DFT results

InSe, isolated sheet by PBE+D3(BJ) -> ionization potential 6.0 eV